First-principles data

La8Se3S9 [Pm, No. 6]
functional: DFT-HSE06
average volume per atom: 25.7 Å³/atom